[TASK] ZrTiSe2Te2 (P2/m), free-standing 2D crystal, 2 layers: density of states within about 0.2 eV of the Fermi energy = 0.156 states/eV per atom
[HSE06] V4MoIr5 intermetallic (P4/mmm), (110) slab, 5.8 Å film: density of states within about 0.2 eV of the Fermi energy = 0.794 states/eV per atom
[HSE06] TaRh intermetallic (P2/m), (001) slab, 18.1 Å film: density of states within about 0.2 eV of the Fermi energy = 0.704 states/eV per atom
[PBEsol] Ru4FeAl5 intermetallic (P4/mmm), (110) slab, 6.3 Å film: density of states within about 0.2 eV of the Fermi energy = 0.908 states/eV per atom, spin polarization ratio near the Fermi energy = -6.09 %, maximum local spin moment = 2.233 μB